## diamond (C), substitutional boron (B_C), N_defect = 1e20 cm^-3, charge state -1, free-carrier scattering omitted
r2SCAN + T-matrix and Boltzmann transport results
remark: this method missed its lab check on dopants that give free carriers
kL (T = 300 K, boundary scattering length 20 nm): 76.7 W/mK
kL (T = 300 K, boundary scattering length 100 nm): 300 W/mK
kL (T = 300 K, boundary scattering length 1000 nm): 1090 W/mK

## the gas-phase oxidative addition Ru(C2H5)Cp(CO) + NH3 → RuH(C2H5)(NH2)Cp(CO)
PBE0-D3(BJ)//ωB97X-D3(BJ) results
remark: the same calculation in ωB97M-V missed its lab check on transition metals' reaction enthalpies
enthalpy change from reactants to products at 298 K: 75.7 kJ/mol

## Ge–Ge bond-breaking reaction between OH⁻ and GeH(GeH₃)(SiH₃)-GeH₃, a cluster model for SiGe, in water, 3 additional explicit water molecules, 1 M etchant, direct pathway without adduct formation
ωB97M-V/SMD//B3LYP-D4 results
remark: this method missed its lab check; ωB97M-V's barriers for Ge and SiGe are far above those from measured etch rates
gas-phase electronic contribution to the activation free energy at 25 °C: -3.4 kJ/mol
contribution of implicit solvation to the free energy of activation at 25 °C: 70.8 kJ/mol
zero-point energy contribution to the Gibbs free energy of activation at 25 °C: -4.1 kJ/mol
thermal correction to ΔH‡ at 25 °C (ZPE not included): -0.8 kJ/mol
−TΔS contribution to ΔG‡ at 25 °C: 53.1 kJ/mol

## reaction NH₂OH + Mo(O)₂(OH)(OMo(O)₂(OH)) → Mo(O)₂(OH)(ONH₂) + Mo(O)₂(OH)₂ in aqueous solution, pure water as a continuum only, non-dissociated solutes at 1 mol/L
r2SCAN-D4/SMD//B3LYP-D4 results
remark: checked against only a few measurements
reaction free energy at 25 °C: -28.9 kJ/mol

## regular Hf-O bond near the a-HfO₂/a-InGaZn₄O₇ interface, 0.9 Å into the amorphous HfO2 from interface 1, total charge 0, reaction: Hf-O + H2 → Hf-H + H-O
r2SCAN+rVV10 results
remark: one path at one site in one model; an end point may not be fully relaxed; the path dips below its start; not checked against measurements
IS energy referenced to the separated reactants, neutral site and gas-phase H₂: 1.46 eV

## aqueous oxidation of the Si-Si bond of SiH2(OH)-SiH2BH3⁻ (a cluster model of boron-doped silicon) by peracetic acid, 3 additional explicit water molecules, 1 M etchant, stepwise oxidation
PBE0-D3(BJ)/SMD//B3LYP-D4 results
remark: this method missed its lab check
Gibbs free energy of the reactant complex relative to the separated reactants at 25 °C: 17.3 kJ/mol
G(TS1) − G(separated reactants) for Si–O formation at 25 °C: 89.9 kJ/mol
G_rel of the intermediate (adduct, 25 °C, separated reactants as reference): 44.2 kJ/mol
Gibbs energy of the second transition state relative to the separated reactants (2 Si-O bonds form, Si-Si breaks and O-O breaks, 25 °C): 80.6 kJ/mol
free energy of the product complex with respect to the isolated reactants at 25 °C: -495.7 kJ/mol

## the transition state of the gas-phase protolysis Ru(C2H5)Cp(CO)2 + HCl → Ru(C2H5)Cl(CO)2 + CpH, singlet path
ωB97X-V results
bond-forming H···C distance: 1.84 Å
MBO of the forming H–C bond: 0.12

## wurtzite ZnO [P6₃mc], chlorine interstitial defect (Clᵢ)
r2SCAN with HSE06 band edges results
remark: a lower state may be missing; a charge may not be stable; such peaks were too low in GaN
peak photon energy emitted if hole capture by the -1 charge state is radiative: 1.32 eV